Simulation summary

Q: What does MACE-MPA-0 (machine-learned potential) give for Zr3Co2RhCu3Si6 in F222?
A: The G_VRH is 79.56 GPa, the Hill-averaged Young's modulus is 204.9 GPa, the max. Γ phonon freq. (computed cell) is 447.0 1/cm, the alloy formation enthalpy from the I-4m2 parent compounds ZrRhCuSi2 and ZrCoCuSi2 is 2.985 meV per atom, the Hill-averaged Poisson ratio is 0.288 and the polycrystalline P-wave velocity is 6.340 km s⁻¹.

Task: estimate the evGW0@r2SCAN result for Ge substituting for Al in AlF3 in Pm-3m (1 in 16).
Answer: calculated largest eigenvalue gap in the neighborhood of the Fermi level 5.999 eV and calculated occupied-unoccupied gap 4.879 eV
Experiment gives undoped AlF3 (R-3c) a band gap of 11.0 eV (approximate value).

Q: What does r2SCAN give for a VNi2Zn(110) slab in P4/mmm (thickness t = 9.0 Å)?
A: The calculated bandgap energy is 0.00 eV.

Q: What does HSE06 give for a neutral Ga-on-As antisite defect (site 3 of 4) in Ga6AlAs4Sb3 in P1 (28-atom simulation cell, with respect to the elemental phases) (remark: doubtful: it includes the strain energy of another functional's geometry)?
A: The defect formation enthalpy ΔH_f is 2.34 eV.